First-principles data

Crystal; Symmetry; Case; Theory; Remark; Result
zincite (zinc monoxide); -; Vac_{Zn}-Mg_{Zn} pair, charge -1, spin 1/2, about Cs symmetry, nucleus: Zn with 4 O at 1.93 to 2.00 Å, 2.0 Å from the atom with the most spin, mean of 2 alike; r²SCAN on HSE06 geometries; -; "zinc-67 nuclear quadrupole coupling constant (NQCC) 13.9 MHz; local spin population from Voronoi analysis 0.009 electrons"
indium gallium zinc oxide; P2/m; Vac_{In}-Ga_{Zn} pair, Ga and Zn ordered in rows, charge -1, spin 1/2, on the In site with 6 O at a mean 2.19 Å, about Cs symmetry, nucleus: Zn with 5 O at 1.96 to 2.22 Å, 2.02 Å from the atom with the most spin; PBEsol on HSE06 geometries; -; "zinc-67 nuclear quadrupole coupling constant (NQCC) -12.7 MHz; local spin population from Voronoi analysis 0.042 electrons"
4H-carborundum; -; Zn_{Si}, 4H polytype, charge 0, spin 1, on the hexagonal site of Si, about Cs symmetry, nucleus: Zn with 4 C at 1.96 to 2.12 Å, part of the defect, 2.12 Å from the atom with the most spin; r²SCAN on HSE06 geometries; -; "zinc-67 nuclear quadrupole coupling constant (NQCC) -39.6 MHz; local spin population from Voronoi analysis 0.152 electrons"
diamond cubic elemental silicon; Fd-3m; Zn_{Si}-Ge_{Si} pair, charge 0, spin 1, about Cs symmetry, nucleus: Zn with 3 Si at 2.33 to 2.44 Å and 1 Ge at 2.50 Å, part of the defect, 2.5 Å from the atom with the most spin; DD-PBE0 on HSE06 geometries; the ground state is unsure; "zinc-67 nuclear quadrupole coupling constant (NQCC) -29.5 MHz; local spin population from Voronoi analysis 0.211 electrons"
sapphire (aluminium oxide); -; Zn_{Al}, charge 0, spin 1/2, about C1 symmetry, nucleus: Zn with 6 O at 1.92 to 2.12 Å, part of the defect, 2.08 Å from the atom with the most spin; PBEsol on HSE06 geometries; not a gapped ground state in this method; "zinc-67 nuclear quadrupole coupling constant (NQCC) 22.8 MHz; local spin population from Voronoi analysis 0.138 electrons"
beta-Si3N4; P63/m; Zn on Si's site, charge 0, spin 1, about Cs symmetry, nucleus: Zn with 4 N at 1.89 to 1.99 Å, part of the defect, 1.95 Å from the atom with the most spin; r²SCAN on HSE06 geometries; the sign means little, as η is near 1; zinc-67 nuclear quadrupole coupling constant (NQCC) 15.7 MHz